{"compound": "hydroxylated monoclinic ZrO2(001), with 7.5 bridging OH per nm²", "system": "surface Zr atom (bonded to 6 O, and to O of the adsorbate; 1.1 Å below the adsorbate-free surface's top heavy atom) beside the adsorbed product of the step O-Hf(NEtMe)3* + H2O → O-Hf(NEtMe)2(OH)* + HNEtMe (earlier: Hf(NEtMe)4 binds at O-H and loses NEtMe as HNEtMe), coverage 0.93 per nm²", "method": "r2SCAN ΔSCF on r2SCAN+rVV10 geometries", "remark": "its lab check passed, but had no case like this; the product may have lower forms; less sure for a transition metal in a compound", "Zr 3d5/2 binding energy shift relative to the substrate peak [eV]": -0.09, "initial-state contribution to the substrate-referenced zirconium 3d5/2 binding-energy shift [eV]": -0.23, "final-state (screening) contribution to the Zr 3d5/2 binding energy shift from the substrate line [eV]": 0.14}